First-principles data

HSE06 gives the barium lanthanum niobium oxide Ba2LaNbO6 (space group C2/m, #12) (uniaxial [100] strain of -2%) a calculated band gap of 4.59 eV.
LDA predicts that the cobalt platinum nickel silicide CoPt2NiSi2 (space group R3m, #160) (+1.5% (0001) biaxial strain) has a calculated band gap of 0.00 eV.
HSE06 predicts that the barium yttrium gold oxide Ba2YAuO6 (space group Fm-3m, #225) has a calculated band gap of 3.34 eV.
HSE06+D3 predicts that C2FNO (space group P-1, #2) has a calculated band gap of 6.06 eV.
HSE06 predicts that Ag2MgGeS4 (space group I-42m, #121) has a calculated band gap of 2.02 eV.
PBE0-1/3 predicts that ordered Hf0.2Zr0.8Se2 (space group P-3m1, #164) (uniaxial [11-20] strain of +2%) has a calculated band gap of 2.07 eV.
mBEEF predicts that the calcium gold arsenide CaAuAs (space group P-62m, #189) has a calculated band gap of 0.00 eV.
LDA predicts that Pd2InF8 (space group C2/m) (-1% uniaxial strain along [010]) has a calculated band gap of 0.00 eV.